First-principles data

Calculations on a Zn atom (bonded to 4 O; 2.77 Å from the defect) at interstitial H (charge -1; as a hydroxyl; nearest metals In at 2.5 Å, Zn at 2.6 Å, In at 2.8 Å, Zn at 2.8 Å and Zn at 2.8 Å) in low-density non-crystalline InGaZnO₄ (mass density 4.75 g/cm³) with r2SCAN (remark: not checked against measurements; a learned potential made the glass; metals trap two of the electrons, and in HSE06 such forms are almost never as stable as charge +1; includes a lasting rearrangement of the glass; without the cell's charged background, about 0.2 eV higher per unit of positive charge; with the core hole its sign may differ) yield an initial-state Zn 1s core-level binding energy shift relative to the Zn average in the defect-free film of 0.33 eV and a ΔEB(Zn 1s, initial state) with respect to the same site in the defect-free cell of 0.15 eV. With r2SCAN, we obtain for a Zn atom (bonded to 3 O; 3.23 Å from the defect) at an O vacancy (charge 0; the missing O was bonded to 1 In, 1 Ga and 1 Zn; nearest metals Ga at 1.5 Å, Zn at 1.7 Å, In at 2.4 Å, Zn at 3.2 Å and In at 3.7 Å) in amorphous InGaZnO_x (In/Ga/Zn molar ratio 5/1/6) (remark: not checked against measurements; a learned potential made the glass; with the core hole its sign may differ) an initial-state Zn 1s core-level binding energy shift relative to the Zn average in the defect-free film of 0.52 eV and a ΔEB(Zn 1s, initial state) with respect to the same site in the defect-free cell of -0.09 eV. With r2SCAN, we obtain for a Zn atom (bonded to 4 O; to 5 O without the defect; 2.11 Å from the defect) at an O vacancy (charge 0; the missing O was bonded to 2 Ga and 1 Zn; nearest metals Ga at 1.5 Å, Ga at 1.6 Å, Zn at 2.1 Å, Zn at 3.4 Å and Ga at 3.5 Å) in amorphous In-Ga-Zn oxide (In:Ga:Zn = 1:2:1) (remark: not checked against measurements; a learned potential made the glass; with the core hole its sign may differ) an initial-state Zn 1s core-level binding energy shift relative to the Zn average in the defect-free film of 0.37 eV and a ΔEB(Zn 1s, initial state) with respect to the same site in the defect-free cell of 0.72 eV. With r2SCAN, we obtain for a Zn atom (bonded to 4 O; 3.80 Å from the defect) at an O vacancy (charge +2; the missing O was bonded to 2 In and 2 Zn; nearest metals Zn at 2.1 Å, In at 2.3 Å, In at 2.5 Å, Zn at 3.0 Å and Zn at 3.1 Å) in a-In-Zn-O (cation ratio In:Zn = 1:1) (remark: not checked against measurements; a learned potential made the glass; without the cell's charged background, about 0.2 eV higher per unit of positive charge; with the core hole its sign may differ) an initial-state Zn 1s core-level binding energy shift relative to the Zn average in the defect-free film of -0.35 eV and a ΔEB(Zn 1s, initial state) with respect to the same site in the defect-free cell of -0.10 eV. Calculations on a Zn atom (neighbours O at 1.99, 2.02, 2.03, 2.16 and 2.16 Å; nearest metal Ga at 3.02 Å) in a-Ga-Zn-O (cation ratio Ga:Zn = 2:1) (defect-free, melt-quenched sample 1) with r2SCAN (remark: not checked against measurements; a learned potential made the glass) yield an initial-state Zn 1s core-level binding energy shift relative to the Zn average in the defect-free film of -0.08 eV. Calculations on a Zn atom (bonded to 4 O; 3.56 Å from the defect) at an O vacancy (charge 0; the missing O was bonded to 1 Ga and 3 Zn; nearest metals Ga at 1.4 Å, Zn at 1.7 Å, Zn at 2.0 Å, Zn at 2.2 Å and In at 2.9 Å) in amorphous InGaZnO_x (In/Ga/Zn molar ratio 1/1/2) with r2SCAN (remark: not checked against measurements; a learned potential made the glass; with the core hole its sign may differ) yield an initial-state Zn 1s core-level binding energy shift relative to the Zn average in the defect-free film of -0.16 eV and a ΔEB(Zn 1s, initial state) with respect to the same site in the defect-free cell of -0.02 eV. With r2SCAN, we obtain for a Zn atom (neighbours O at 1.95, 1.98, 2.02 and 2.10 Å; nearest metal Ga at 2.97 Å; 3.84 Å from the defect) at interstitial H (charge +1; as a hydroxyl; nearest metals Ga at 2.4 Å, In at 2.5 Å, Ga at 2.5 Å, Zn at 2.6 Å and Ga at 2.9 Å) in amorphous In-Ga-Zn oxide (In:Ga:Zn = 2:2:1) (remark: not checked against measurements; a learned potential made the glass; without the cell's charged background, about 0.2 eV higher per unit of positive charge; with the core hole its sign may differ) an initial-state Zn 1s core-level binding energy shift relative to the Zn average in the defect-free film of 0.65 eV and a ΔEB(Zn 1s, initial state) with respect to the same site in the defect-free cell of 0.72 eV. With r2SCAN, we obtain for a Zn atom (bonded to 4 O; 3.88 Å from the defect) at an O vacancy (charge +2; the missing O was bonded to 2 In and 2 Zn; nearest metals Zn at 2.4 Å, In at 2.4 Å, In at 2.4 Å, Zn at 2.9 Å and Zn at 3.4 Å) in amorphous InGaZnO_x (In/Ga/Zn molar ratio 1/1/4) (remark: not checked against measurements; a learned potential made the glass; without the cell's charged background, about 0.2 eV higher per unit of positive charge; with the core hole its sign may differ) an initial-state Zn 1s core-level binding energy shift relative to the Zn average in the defect-free film of 0.30 eV and a ΔEB(Zn 1s, initial state) with respect to the same site in the defect-free cell of 0.19 eV. Calculations on a Zn atom (bonded to 4 O; 3.31 Å from the defect) at interstitial H (charge -1; as H on metal; nearest metals In at 1.8 Å, In at 2.5 Å, In at 2.9 Å, Zn at 3.3 Å and Zn at 3.5 Å) in amorphous InGaZnO_x (In/Ga/Zn molar ratio 4/1/1) with r2SCAN (remark: not checked against measurements; a learned potential made the glass; usually not the lowest form at this charge; includes a lasting rearrangement of the glass; without the cell's charged background, about 0.2 eV higher per unit of positive charge; with the core hole its sign may differ) yield an initial-state Zn 1s core-level binding energy shift relative to the Zn average in the defect-free film of -0.26 eV and a ΔEB(Zn 1s, initial state) with respect to the same site in the defect-free cell of -0.62 eV. Calculations on a Zn atom (bonded to 5 O; 2.65 Å from the defect) at an O vacancy (charge +2; the missing O was bonded to 2 In and 1 Ga; nearest metals In at 2.2 Å, Ga at 2.7 Å, Zn at 2.7 Å, In at 2.7 Å and Zn at 3.0 Å) in amorphous InGaZnO_x (In/Ga/Zn molar ratio 2/1/1) with r2SCAN (remark: not checked against measurements; a learned potential made the glass; without the cell's charged background, about 0.2 eV higher per unit of positive charge; with the core hole its sign may differ) yield an initial-state Zn 1s core-level binding energy shift relative to the Zn average in the defect-free film of 0.40 eV and a ΔEB(Zn 1s, initial state) with respect to the same site in the defect-free cell of 0.23 eV. With r2SCAN, we obtain for a Zn atom (bonded to 4 O; 2.68 Å from the defect) at interstitial H (charge +1; as a hydroxyl; nearest metals Zn at 2.3 Å, In at 2.5 Å, Zn at 2.7 Å, Zn at 2.7 Å and Zn at 2.8 Å) in amorphous In-Zn oxide (In:Zn = 1:3) (remark: not checked against measurements; a learned potential made the glass; includes a lasting rearrangement of the glass; without the cell's charged background, about 0.2 eV higher per unit of positive charge; with the core hole its sign may differ) an initial-state Zn 1s core-level binding energy shift relative to the Zn average in the defect-free film of 0.06 eV and a ΔEB(Zn 1s, initial state) with respect to the same site in the defect-free cell of -0.13 eV. With r2SCAN, we obtain for a Zn atom (neighbours O at 1.95, 1.95, 2.17, 2.17 and 2.21 Å; nearest metal Ga at 2.94 Å) in amorphous InGaZnO_x (In/Ga/Zn molar ratio 1/3/2) (defect-free, melt-quenched sample 2) (remark: not checked against measurements; a learned potential made the glass) an initial-state Zn 1s core-level binding energy shift relative to the Zn average in the defect-free film of 0.14 eV. Calculations on a Zn atom (neighbours O at 1.96, 1.99 and 2.08 Å; H at 1.61 Å; nearest metal Zn at 2.89 Å; 1.61 Å from the defect) at an O vacancy holding one H (charge -1; as H on metal; the missing O was bonded to 1 In and 2 Zn; nearest metals Zn at 1.9 Å, Zn at 2.2 Å, In at 2.4 Å, In at 2.8 Å and Zn at 3.1 Å) in amorphous In-Ga-Zn oxide (In:Ga:Zn = 2:1:3) with r2SCAN (remark: not checked against measurements; a learned potential made the glass; it may ionize in a larger cell; metals trap two of the electrons, and in HSE06 such forms are almost never as stable as charge +1; without the cell's charged background, about 0.2 eV higher per unit of positive charge; with the core hole its sign may differ) yield an initial-state Zn 1s core-level binding energy shift relative to the Zn average in the defect-free film of 0.61 eV and a ΔEB(Zn 1s, initial state) with respect to the same site in the defect-free cell of -0.64 eV. Calculations on a Zn atom (bonded to 5 O; 3.16 Å from the defect) at an O vacancy (charge +2; the missing O was bonded to 1 In, 1 Ga and 1 Zn; nearest metals Ga at 2.3 Å, Zn at 2.4 Å, In at 2.5 Å, Ga at 2.7 Å and Zn at 3.2 Å) in amorphous In-Ga-Zn oxide (In:Ga:Zn = 1:3:6) with r2SCAN (remark: not checked against measurements; a learned potential made the glass; without the cell's charged background, about 0.2 eV higher per unit of positive charge; with the core hole its sign may differ) yield an initial-state Zn 1s core-level binding energy shift relative to the Zn average in the defect-free film of -0.19 eV and a ΔEB(Zn 1s, initial state) with respect to the same site in the defect-free cell of -0.29 eV. With r2SCAN, we obtain for a Zn atom (bonded to 4 O; 2.67 Å from the defect) at an O vacancy holding two H (charge +2; as one H on metal and a hydroxyl; the missing O was bonded to 1 In, 1 Ga and 2 Zn; nearest metals Zn at 1.8 Å, Zn at 2.0 Å, Ga at 2.2 Å, In at 2.9 Å and Zn at 3.3 Å) in amorphous In-Ga-Zn oxide (In:Ga:Zn = 2:1:2) (remark: not checked against measurements; a learned potential made the glass; without the cell's charged background, about 0.2 eV higher per unit of positive charge; with the core hole its sign may differ) an initial-state Zn 1s core-level binding energy shift relative to the Zn average in the defect-free film of 0.16 eV and a ΔEB(Zn 1s, initial state) with respect to the same site in the defect-free cell of 0.31 eV. Calculations on a Zn atom (bonded to 4 O; 3.88 Å from the defect) at interstitial H (charge -1; as H on metal; nearest metals Zn at 1.6 Å, Zn at 2.7 Å, Zn at 2.8 Å, Zn at 3.0 Å and Zn at 3.2 Å) in a-Ga-Zn-O (cation ratio Ga:Zn = 1:5) with r2SCAN (remark: not checked against measurements; a learned potential made the glass; usually not the lowest form at this charge; includes a lasting rearrangement of the glass; without the cell's charged background, about 0.2 eV higher per unit of positive charge; with the core hole its sign may differ) yield an initial-state Zn 1s core-level binding energy shift relative to the Zn average in the defect-free film of -0.23 eV and a ΔEB(Zn 1s, initial state) with respect to the same site in the defect-free cell of -0.13 eV. Calculations on a Zn atom (bonded to 4 O; 3.85 Å from the defect) at an O vacancy (charge 0; the missing O was bonded to 3 In and 1 Ga; nearest metals In at 2.0 Å, In at 2.1 Å, In at 2.3 Å, Ga at 2.6 Å and In at 3.5 Å) in amorphous In-Ga-Zn oxide (In:Ga:Zn = 5:1:3) with r2SCAN (remark: not checked against measurements; a learned potential made the glass; it may ionize in a larger cell; with the core hole its sign may differ) yield an initial-state Zn 1s core-level binding energy shift relative to the Zn average in the defect-free film of -0.01 eV and a ΔEB(Zn 1s, initial state) with respect to the same site in the defect-free cell of -0.03 eV. Calculations on a Zn atom (neighbours O at 1.99, 2.05, 2.05 and 2.14 Å; H at 1.82 Å; nearest metal In at 2.74 Å; 1.82 Å from the defect) at interstitial H (charge -1; as H on metal; nearest metals Zn at 1.8 Å, In at 1.9 Å, In at 2.8 Å, Zn at 3.1 Å and Ga at 3.3 Å) in amorphous InGaZnO_x (In/Ga/Zn molar ratio 3/1/2) with r2SCAN (remark: not checked against measurements; a learned potential made the glass; usually not the lowest form at this charge; without the cell's charged background, about 0.2 eV higher per unit of positive charge; with the core hole its sign may differ) yield an initial-state Zn 1s core-level binding energy shift relative to the Zn average in the defect-free film of 0.12 eV and a ΔEB(Zn 1s, initial state) with respect to the same site in the defect-free cell of -0.03 eV. Calculations on a Zn atom (neighbours O at 2.03, 2.04, 2.08 and 2.20 Å; H at 1.74 Å; nearest metal Zn at 2.87 Å; 1.74 Å from the defect) at an O vacancy holding one H (charge +1; as H on metal; the missing O was bonded to 2 In and 2 Zn; nearest metals In at 2.1 Å, Zn at 2.2 Å, Zn at 2.6 Å, In at 2.6 Å and Zn at 3.3 Å) in a-In-Zn-O (cation ratio In:Zn = 2:1) with r2SCAN (remark: not checked against measurements; a learned potential made the glass; without the cell's charged background, about 0.2 eV higher per unit of positive charge; with the core hole its sign may differ) yield an initial-state Zn 1s core-level binding energy shift relative to the Zn average in the defect-free film of 0.30 eV and a ΔEB(Zn 1s, initial state) with respect to the same site in the defect-free cell of 0.36 eV. Calculations on a Zn atom (neighbours O at 1.92, 1.95, 1.98 and 2.04 Å; nearest metal Zn at 2.75 Å; 2.43 Å from the defect) at interstitial H (charge +1; as a hydroxyl; nearest metals Zn at 2.4 Å, Zn at 2.4 Å, Zn at 2.6 Å, Zn at 2.7 Å and Zn at 2.7 Å) in a-In-Zn-O (cation ratio In:Zn = 1:5) with r2SCAN (remark: not checked against measurements; a learned potential made the glass; without the cell's charged background, about 0.2 eV higher per unit of positive charge; with the core hole its sign may differ) yield an initial-state Zn 1s core-level binding energy shift relative to the Zn average in the defect-free film of 0.17 eV and a ΔEB(Zn 1s, initial state) with respect to the same site in the defect-free cell of 0.38 eV. With r2SCAN, we obtain for a Zn atom (bonded to 3 O; to 4 O without the defect; 2.63 Å from the defect) at an O vacancy holding one H (charge +1; as H on metal; the missing O was bonded to 2 In and 2 Zn; nearest metals Zn at 2.0 Å, In at 2.1 Å, In at 2.4 Å, Zn at 2.6 Å and Zn at 3.1 Å) in amorphous InGaZnO_x (In/Ga/Zn molar ratio 3/1/1) (remark: not checked against measurements; a learned potential made the glass; without the cell's charged background, about 0.2 eV higher per unit of positive charge; with the core hole its sign may differ) an initial-state Zn 1s core-level binding energy shift relative to the Zn average in the defect-free film of 0.75 eV and a ΔEB(Zn 1s, initial state) with respect to the same site in the defect-free cell of 0.82 eV.